DFT (PBE) gives trigonal MgCuZn4O6 (P3m1) ((0001)-plane biaxial strain: -3%) (remark: doubtful) an average DOS within approximately ±0.4 eV of the Fermi level of 0.242 states/eV per atom and a spin polarization near the Fermi level of -27.96 %.